Simulation summary

At the harmonic transition-state theory on rev-vdW-DF2 level, the elementary step Al(CH3)Br2* + * → AlBr2* + CH3* on W(110) (remark: this method missed its lab check on barriers; a bond is so stretched that an adsorbate may be little more than its pieces; only an estimate, as no saddle converged; a reactant or product has no intact minimum) shows a log10 of the site-normalized backward rate constant in s⁻¹ at unit coverages, 300 °C of -7.1.
According to harmonic transition-state theory on RPBE//rev-vdW-DF2, dissociation of adsorbed cyclo[CH(SiH)CHCHCHCH] into adsorbed Cp and adsorbed SiH on Si-terminated C54-TiSi2(111) (remark: the surface itself rearranges) has a log10 of the site-normalized backward rate constant in s⁻¹ at unit coverages, 300 °C of 8.4.
At the harmonic transition-state theory on rev-vdW-DF2 level, *AlI4 → *AlI3 + *I on Al3Ta(110) (Al-terminated) (remark: this method missed its lab check on barriers) shows a log10 of the site-normalized backward rate constant in s⁻¹ at unit coverages, 300 °C of 5.7.
At the harmonic transition-state theory on r²SCAN+rVV10//rev-vdW-DF2 level, the reaction WOCl4* + SiH3* → WOCl3* + SiH3Cl* on Si-terminated tetragonal WSi2(112) (remark: the same calculation in rev-vdW-DF2 missed its lab check on barriers; the surface itself rearranges; further bonds break past the saddle) shows a log10 of the site-normalized backward rate constant in s⁻¹ at unit coverages, 300 °C of 2.0.
At the harmonic transition-state theory on optB88-vdW//rev-vdW-DF2 level, transfer of NO from adsorbed Ni(NO) to the Ni(111) surface, leaving a Ni adatom (remark: the same calculation in rev-vdW-DF2 missed its lab check on barriers) shows a log10 of the site-normalized backward rate constant in s⁻¹ at unit coverages, 300 °C of 10.8.
At the harmonic transition-state theory on RPBE//rev-vdW-DF2 level, the elementary step SiCl2(CH3)2* + * → SiCl2CH3* + CH3* on Ru(0001) (remark: the path may rise further; only an estimate, as no saddle converged; further bonds break past the saddle) shows a log10 of the site-normalized backward rate constant in s⁻¹ at unit coverages, 300 °C of 1.0 and a log₁₀ of the surface reaction probability per collision from the gas phase at 300 °C of -12.2.
According to harmonic transition-state theory on rev-vdW-DF2, the reaction cyclo[CH(Si)CHCHCHCH]* → (Cp)* + Si* on Ni-terminated δ-Ni2Si(100) (axes b < a < c) (remark: this method missed its lab check on barriers; the surface itself rearranges) has a log10 of the site-normalized backward rate constant in s⁻¹ at unit coverages, 300 °C of 9.0.
According to harmonic transition-state theory on rev-vdW-DF2, dissociation of adsorbed Si2H6 into 2 adsorbed SiH3 on the Si-terminated Mo3Si(110) surface (remark: this method missed its lab check on barriers; an earlier saddle may be higher) has a log10 of the site-normalized backward rate constant in s⁻¹ at unit coverages, 300 °C of 4.8 and a log₁₀ of the surface reaction probability per collision from the gas phase at 300 °C of 0.0.
According to harmonic transition-state theory on RPBE//rev-vdW-DF2, the reaction MoO2Cl2* + SiH3* → MoO2Cl* + SiH3Cl* on Si-terminated tetragonal MoSi2(112) (remark: the surface itself rearranges; only an estimate, as no saddle converged) has a log10 of the site-normalized backward rate constant in s⁻¹ at unit coverages, 300 °C of -14.9.
At the harmonic transition-state theory on r²SCAN+rVV10//rev-vdW-DF2 level, H2O(ad) → OH(ad) + H(ad) on Al/Ni-terminated NiAl(110) precovered with 10.7 × 10¹⁴ O atoms/cm² (supercell area of 0.94 nm²) (remark: the same calculation in rev-vdW-DF2 missed its lab check on clean surfaces' barriers; the surface itself rearranges; an adsorbed state may be short-lived; the barrier may be too high, as the path starts above the reactants' lowest state) shows a log10 of the site-normalized backward rate constant in s⁻¹ at unit coverages, 300 °C of 1.0.
According to harmonic transition-state theory on r²SCAN+rVV10//rev-vdW-DF2, the reaction ScCl* → Sc* + Cl* on Al/Sc-terminated Al3Sc(111) precovered with 12.1 N per nm² (1.16 nm² cell) (remark: the same calculation in rev-vdW-DF2 missed its lab check on clean surfaces' barriers; the surface itself rearranges; the layer rearranges into a higher form than its reference, and a lower one may exist; the layer rearranges into a lower form than its reference; the layer has a lower arrangement that the search missed; the barrier may be too high, as the path starts above the reactants' lowest state; may include a further rebuilding of the surface) has a log10 of the site-normalized backward rate constant in s⁻¹ at unit coverages, 300 °C of 5.8.
At the harmonic transition-state theory on optB88-vdW//rev-vdW-DF2 level, breakdown of CH2C already adsorbed on Ni/Si-terminated NiSi(111) into CH2* and adsorbed C (remark: the same calculation in rev-vdW-DF2 missed its lab check on barriers; the surface itself rearranges; the saddle has no imaginary mode on a rigid slab) shows a log10 of the site-normalized backward rate constant in s⁻¹ at unit coverages, 300 °C of -3.2.